Computed values

hexagonal La2O3 (space group P-3m1), Al on La's site next to Sr on La's site, charge -1, atom: O with 1 Al at 1.79 Å, 2 La at 2.49 to 2.50 Å and 1 Sr at 2.79 Å, 1.8 Å from the defect
functional: HSE06 ΔSCF on r2SCAN geometries
remark: such values missed their lab check
O 1s XPS chemical shift vs. the equivalent site in the defect-free crystal: 0.17 eV
O 1s binding energy minus its site-averaged value in the defect-free lattice: 0.30 eV

initially bare m-WO<sub>3</sub>(001) after adsorption of 5.5 HF/nm², removal of one surface atom as WO2F2(g), 1.08 nm² surface cell
functional: r2SCAN+rVV10
remark: not checked against measurements; an upper bound
energy of removal at the most favourable site found, using surface ligands where any are needed: 4.68 eV

the gas-phase oxygen transfer Pt(PF3)3 + N2O → PtO(PF3)3 + N2
functional: ωB97X-D3(BJ)
transition-state entropy at 298 K and 1 bar relative to the separated reactants, triplet path, step 2 of 2: -124.2 J/(mol K)
ZPE contribution to the activation enthalpy ΔH‡ relative to separated reactants, triplet path, step 2 of 2: -8.3 kJ mol⁻¹

adsorbate-free rutile-type SnO<sub>2</sub>(110), reaction Sn(tfac)3* + Htfac(g) → Sn(tfac)4* + H* (on O) (tfac = trifluoroacetylacetonate) at a top Sn atom (originally bonded to 5 O), 1.29 nm² surface cell
functional: rev-vdW-DF2//r2SCAN+rVV10
remark: not checked against measurements; a state may be metastable; crowded by its periodic images; sensitive to the slab's thickness
reaction energy of the ligand uptake step: -0.65 eV

reaction AlH(EtCp)* → AlH* + (EtCp)* on Al/Co-terminated CoAl(110)
functional: harmonic transition-state theory on r2SCAN+rVV10//rev-vdW-DF2
remark: the same calculation in rev-vdW-DF2 missed its lab check on barriers; an adsorbate's ring lies on the surface, and has nearly left its metal; the energy of spin polarization is rev-vdW-DF2's; no saddle, and the path may rise further; the slab's lower magnetic state isn't used
log₁₀ of the forward rate constant k<sub>f</sub> (s⁻¹) at 200 °C: 3.5
log₁₀ of the forward rate constant k<sub>f</sub> (s⁻¹) at 300 °C: 5.2
log₁₀ of the forward rate constant k<sub>f</sub> (s⁻¹) at 400 °C: 6.4

Si self-diffusion along the Σ7 (321)[-111] symmetric tilt grain boundary in diamond-cubic Si, defect charge 0
functional: PBEsol
remark: not checked against measurements; not relaxed in its magnetic state
change in diffusion activation energy from bulk to boundary (direction of lowest activation energy): -1.24 eV

thermal ALD of MoSi<sub>2</sub> on Si-terminated hexagonal MoSi<sub>2</sub>(10-11) by sequential exposure to MoO<sub>2</sub>Br<sub>2</sub>, SiCl<sub>4</sub> and H<sub>2</sub>, doses: 10 Pa for 2 s then 100 Pa for 10 s then 100 Pa for 10 s, with 5 s purges
functional: a mean-field microkinetic model on rev-vdW-DF2 (worse than guessing on published processes)
remark: this model missed its lab check; some by-products' volatility is assumed; saturation is unsure, as dense layers rebuild the surface; no growth of MoSi2, with solid SiO2 favoured; that may be false, as this functional puts deposition too far uphill
net number of Mo atoms deposited per unit area per cycle at 400 °C: 0.00 atoms/nm²
net number of Si atoms deposited per unit area per cycle at 400 °C: 0.00 atoms/nm²

In-Zn-O in the amorphous phase (In:Zn at. ratio 5:1), H on metal at an O vacancy holding two H (charge 0)
functional: r2SCAN
remark: such values missed their lab check, which had only other elements; a learned potential made the glass; some sites aren't minima in HSE06; some sites include a lasting rearrangement of the glass
magnitude of the ²H NQCC C_Q, 16-site average: 0.051 MHz
minimum magnitude of the ²H quadrupolar coupling constant C_Q over 16 sites: 0.026 MHz
magnitude of the ²H NQCC C_Q, highest of 16 sites: 0.074 MHz
SD (1σ) of abs(C_Q) for ²H over 16 sites: 0.014 MHz
size of the quadrupole coupling C_Q of ²H, mean over the 6 sites where it's bonded to 2 In: 0.064 MHz
size of the quadrupole coupling C_Q of ²H, mean over the 3 sites where it's bonded to 3 In: 0.041 MHz

vapor-phase ligand metathesis of TaHCl<sub>4</sub> with SiH<sub>4</sub> giving TaH<sub>2</sub>Cl<sub>3</sub> and SiH<sub>3</sub>Cl
functional: transition-state theory with Eckart tunneling on r2SCAN-D4//ωB97X-D3(BJ)
remark: not checked against measurements
log10 of the bimolecular rate constant in cm³/(molecule·s) at 100 °C (high-pressure limit): -26.4
log10 of the bimolecular rate constant in cm³/(molecule·s) at 200 °C (high-pressure limit): -23.7
log10 of the bimolecular rate constant in cm³/(molecule·s) at 300 °C (high-pressure limit): -21.9
log10 of the bimolecular rate constant in cm³/(molecule·s) at 400 °C (high-pressure limit): -20.6

an O vacancy in amorphous Sn-Zn oxide (Sn:Zn = 1:1), mean over 3 sites with 2 Sn + 2 Zn around the O site, Fermi level at the conduction band minimum, against ½O2
functional: HSE06
remark: a learned potential made the glass; not checked against measurements; some of its traps are shallow in r2SCAN, and may ionise in a larger cell
E<sub>form</sub>, charge state 0: 3.60 eV

Ga-Zn-O in the amorphous phase (Ga:Zn at. ratio 5:1), Ga atom (neighbours O at 1.87, 1.88, 1.89 and 2.09 Å; H at 1.63 Å; nearest metal Ga at 2.65 Å; 1.63 Å from the defect) at an O vacancy holding one H (charge -1; as H on metal; the missing O was bonded to 2 Ga and 2 Zn; nearest metals Zn at 1.6 Å, Ga at 1.8 Å, Ga at 2.1 Å, Zn at 2.2 Å and Ga at 3.2 Å)
functional: r2SCAN
remark: not checked against measurements; a learned potential made the glass; metals trap two of the electrons; without the cell's charged background, about 0.2 eV higher per unit of positive charge; with the core hole its sign may differ
initial-state ΔBE(Ga 1s) vs. the Ga mean in the defect-free film: -0.09 eV
change in the atom's initial-state Ga 1s binding energy on introducing the defect: -0.07 eV

TiC (space group Fm-3m), dissolved Ir, rich limits set by the pure elements or spontaneous vacancies, ignoring other compounds
functional: r2SCAN
remark: not checked against measurements
equilibrium E<sub>a</sub> for interstitial diffusion from the ground-state site, Ti-rich: 6.89 eV
equilibrium E<sub>a</sub> for interstitial diffusion from the ground-state site, C-rich: 7.69 eV